Crystal & Symmetry & Case & Theory & Result \\
\hline
Mo$_2$Fr$_2$O$_7$ & #2 & - & r2SCAN & volume 23.0 Å³ per atom \\
RbCsSi$_2$ & #15 & - & r2SCAN+rVV10 & energy of formation -0.15 eV per atom \\
BaLa3Al4O12 & Im-3m & neutral O vacancy & r2SCAN & change of the net moment by a vacancy -1.78 μB \\
GaZn$_2$RbSe$_3$S & #15 & substitutional arsenic on the selenium site (As$_\text{Se}$) & the study of a defect (r2SCAN, against HSE06's band edges, with one trapped carrier's self-interaction removed) & defect's formation energy in mid-gap, under the growth that favours it 1.05 eV; peak energy of the acceptor's emission 1.00 eV \\